{"compound": "amorphous SiO2 with an OH coverage of 4.1 nm⁻²", "system": "etch step (*O)2SiF2 + HCl(g) → (*O)SiClF2 + *OH (HCl breaking the Si-O back bond), four-coordinate silicon site, initial bond distances 1.58 and 1.58 Å to fluorine, 1.59 and 1.61 Å to oxygen, 1.45 nm² cell", "method": "transition-state theory on rev-vdW-DF2//r2SCAN+rVV10", "remark": "r2SCAN+rVV10 missed its lab check on barriers; one patch of a glass that a learned potential made; one site of one small amorphous model; the reference surface relaxed to a lower form; the surface is metastable, as it has a lower form", "base-10 logarithm of the forward rate per unoccupied site in s⁻¹, from the gas at 1 Torr, 25 °C": -15.8, "base-10 logarithm of the forward rate per unoccupied site in s⁻¹, from the gas at 1 Torr, 250 °C": -8.1, "base-10 logarithm of the forward rate per unoccupied site in s⁻¹, from the gas at 1 Torr, 600 °C": -3.9, "lg(k/s⁻¹) at 25 °C, reactant already adsorbed": -11.0, "lg(k/s⁻¹) at 250 °C, reactant already adsorbed": -1.3, "lg(k/s⁻¹) at 600 °C, reactant already adsorbed": 3.8}
{"compound": "Si(111) whose top-layer Si atoms each carry one H", "system": "etch step (*Si)SiH3 + HF(g) → *SiH + SiH3F(g) (HF breaking the last Si-Si back bond), 1.15 nm² supercell", "method": "transition-state theory on rev-vdW-DF2//r2SCAN+rVV10", "remark": "r2SCAN+rVV10 missed its lab check on barriers", "base-10 logarithm of the forward rate per unoccupied site in s⁻¹, from the gas at 1 Torr, 25 °C": -17.8, "base-10 logarithm of the forward rate per unoccupied site in s⁻¹, from the gas at 1 Torr, 250 °C": -9.0, "base-10 logarithm of the forward rate per unoccupied site in s⁻¹, from the gas at 1 Torr, 600 °C": -4.3, "lg(k/s⁻¹) at 25 °C, reactant already adsorbed": -10.8}